HSE06 ΔSCF on r2SCAN+rVV10 geometries gives a surface Hf atom (bonded to 6 O and H; 1.7 Å below the adsorbate-free surface's top heavy atom) beside intact adsorbed Hf(NEt2)4 on hydroxylated monoclinic HfO2(-111), with 2.3 terminal OH and 2.3 bridging OH per nm² (coverage 0.57 per nm²) (remark: its lab check passed, but had no case like this; at best metastable, as a reacted form is lower; less sure, as electrons probably drifted into a level that the hole pulls down; less sure for a transition metal in a compound) a ΔEB(Hf 4f7/2) relative to the substrate line of 0.14 eV.